Simulation summary

aluminum arsenide (AlAs) (F-43m), [100] tensile test at a constant confining pressure of 8 GPa, other stresses relaxed, stress and strain measured from the hydrostatically compressed state
functional: r²SCAN
remark: past the first instability in r2SCAN
shortest Al-As distance (among the unstrained crystal's neighbours, at the highest stress): 2.54 Å
longest Al-As distance (among the unstrained crystal's neighbours, at the highest stress): 2.54 Å